Simulation summary

crystal & system & functional & remark & impurity segregation energy from substitutional solution in bulk iridium, energetically most favourable site (negative if bound) [eV] \\
\hline
Mg segregated at the Σ5 (210)[001] symmetric tilt grain boundary in fcc Ir & one solute atom per 0.83 nm² & PBEsol & the same calculation in r2SCAN missed its lab check & -0.59 \\